crystal & space group & system & theory & remark & result \\
\hline
3.12 cat.% Al + 3.12 cat.% Y co-doped tetragonal ZrO$_{2}$ (P42/nmc) with compensating O vacancies on 1.56% of O sites & - & relaxed lattice parameters and positions (zero stress), one Zr$_{30}$AlYO$_{63}$ SQS, no configurational averaging & r2SCAN+rVV10 & - & average dynamical charge of Al, Born (transverse) 3.21 e; average dynamical charge of Zr, Born (transverse) 5.39 e; average dynamical charge of Y, Born (transverse) 4.00 e; average dynamical charge of O, Born (transverse) -2.68 e \\
amorphous InGaZnO4 & - & O atom (bonded to 3 In and 1 Zn; to 3 In and 1 Ga without the defect; 3.47 Å from the defect) at interstitial H (charge -1; as a hydroxyl; nearest metals Zn at 2.3 Å, Ga at 2.3 Å, In at 2.6 Å, Ga at 2.7 Å and Ga at 3.2 Å) & LAK on r2SCAN geometries & such values missed their lab check; a learned potential made the glass; it may ionize in a larger cell; metals trap two of the electrons, and in HSE06 such forms are almost never as stable as charge +1; includes a lasting rearrangement of the glass; the sign means little, as η is near 1 & ¹⁷O QCC (C_Q) -2.08 MHz \\
isolated neutral Be–Ga atom pair & - & lowest electronic state found, relative to the separated-atom limit & scalar-relativistic PBE0 & not checked against measurements & potential energy of interaction with the atoms 0.35 Å apart 709.0 eV; potential energy of interaction with the atoms 0.4 Å apart 514.9 eV; potential energy of interaction with the atoms 0.45 Å apart 382.6 eV; potential energy of interaction with the atoms 0.5 Å apart 286.7 eV; potential energy of interaction with the atoms 0.6 Å apart 162.8 eV; potential energy of interaction with the atoms 0.7 Å apart 95.96 eV \\
orthorhombic intermetallic TaPd$_{2}$ & Immm & single-crystalline, (001) top surface, in-plane current with I ⟂ [100], specularity parameter p = 0 at all surfaces & r2SCAN + a Boltzmann size-effect model & not checked against measurements; its bulk resistivity comes from a calculation that missed its lab check & ρ(295 K) of a square wire, w = h = 5 nm 29.3 micro-ohm cm; ρ(295 K) of a square wire, w = h = 10 nm 20.7 micro-ohm cm; ρ(295 K) of a square wire, w = h = 20 nm 16.4 micro-ohm cm \\
a-SiO$_{2}$ (4.1 OH/nm²) & - & reaction Hhfac → hfac* + H* (by O-H scission, opening one of the surface's Si-O bonds; Hhfac = hexafluoroacetylacetone (enol)), 1.45 nm² supercell & ωB97M-V//r2SCAN+rVV10 & not checked against measurements; one patch of a glass that a learned potential made; the slab has a lower form & E(adsorbed products) − E(separated reactants) -0.51 eV \\
InGaZnO4 (R3m) with Sb on 11.1% of the Zn sites (1.4×10²¹ cm⁻³) & - & crystal with Ga and Zn in separate layers, periodic array of neutral dopants, at the undoped r2SCAN lattice, no spin-orbit coupling & LAK on r2SCAN geometries & not checked against measurements & electron Fermi energy referenced to the conduction band edge 0.849 eV \\
a-Al$_{2}$O$_{3}$ (7.2 OH/nm²) & - & reaction MoCl5 → MoCl4* + Cl* at a full inhibitor layer of (dimethylamino)dimethyl(octyl)silane (bound by SiMe2(nOct)(NMe2) + H* → SiC10H23* + C2H7N; 2.7 per nm²), less one molecule per cell,, 1.11 nm² supercell & HSE06-D3(BJ)//r2SCAN+rVV10 & not checked against measurements; energies may be too low, as the slab itself rearranged; from a constrained structure, not a true saddle; one patch of a glass that a learned potential made; the slab has a lower form; the top may be a constrained point on the way into the layer & E$_{TS}$ − E(separated reactants) -0.73 eV; ΔE‡ shift of the TS level by the inhibitor (inhibited − uninhibited, best site on each) 1.24 eV \\
the Σ7 (321)[-111] symmetric tilt grain boundary in CsCl-type IrAl & - & - & RPBE & not checked against measurements & interfacial work of separation 2.91 J/m2 \\